Calculated properties

Within rev-vdW-DF2, Ni(acac)2 adsorbed on Ni/Si-terminated NiSi(111) precovered with 1.3 acac per nm² (1.54 nm² cell, acac: acetylacetonate) is found to have a nearest surface Si distance from adsorbate Ni of 2.23 Å, a shortest Ni-Ni bond length at the adsorbate/surface interface of 2.43 Å, a nearest surface Si distance from adsorbate C of 2.00 Å, a nearest surface Si distance from adsorbate O of 1.72 Å, a longest carbon-carbon bond length in the adsorbate of 1.53 Å and a maximum C–O bond distance in the adsorbate of 1.44 Å.
Ni(CH2CHCH2) adsorbed on Ni-terminated δ-Ni2Si(100) (axes b < a < c) was studied in rev-vdW-DF2, where its nearest surface Si distance from adsorbate Ni equals 2.23 Å, its shortest Ni-Ni bond length at the adsorbate/surface interface equals 2.39 Å, its nearest surface Ni distance from adsorbate C equals 2.04 Å, its Ni–C bond distance in the adsorbate equals 1.98 Å, its maximum C–H bond distance in the adsorbate equals 1.13 Å and its longest carbon-carbon bond length in the adsorbate equals 1.47 Å.